gas-phase reaction PH2(NCO) → PH2 + NCO
functional: PBE0-D3(BJ)
r(P-N), leaving ligand, reactant geometry: 1.703 Å
total Mayer-Wiberg bond order to the leaving ligand: 0.87
relaxed force constant of the bond that breaks: 343 N/m
Σq_Bader over the atoms of the leaving ligand, reactant state: -0.78 e
De (frozen fragment geometries): 366 kJ mol⁻¹

gas-phase reaction PCl2(NEt2) → PCl2 + NEt2
functional: PBE0-D3(BJ)
r(P-N), leaving ligand, reactant geometry: 1.649 Å
total Mayer-Wiberg bond order to the leaving ligand: 1.05
relaxed force constant of the bond that breaks: 484 N/m
Σq_Bader over the atoms of the leaving ligand, reactant state: -0.64 e
De (frozen fragment geometries): 328 kJ mol⁻¹